## the reaction SiH(CH3)3* → SiH(CH3)2* + CH3* on Ir(111) precovered with 11.6 F per nm², 1.03 nm² cell
optB88-vdW//rev-vdW-DF2 results
remark: the same calculation in rev-vdW-DF2 missed its lab check on clean surfaces' barriers; only an estimate, as no saddle converged; the clean surface's value is doubtful; it binds differently on the clean surface
change in transition-state energy from the clean surface, with both energies relative to the gas: -2.12 eV

## gas-phase dissociative ionization e⁻ + V(OH)(OEt)3 → V(OH)(OEt)2 + OEt⁺ (rearranged) + 2 e⁻
r2SCAN-D4//ωB97X-D3(BJ) results
remark: not checked against measurements
E_th (thermochemical, 0 K): 10.10 eV